DFT results

Crystal & Theory & Shortest distance to an Rh atom at the most stable adsorption site [Å] & Vertical adatom height in the most favourable adsorption site, referenced to the clean surface's outermost atom [Å] & Atoms-in-molecules (AIM) charge at the lowest-energy site [e] & Unsigned Hirshfeld spin moment of the adatom in its ground-state adsorption site [μB] & hcp versus fcc hollow energy difference, hcp minus fcc [eV] \\
\hline
adsorbed Co monomer on Rh(111) stretched biaxially by 1.5% & PBEsol & 2.32 & 1.62 & 0.30 & 2.17 & -0.125 \\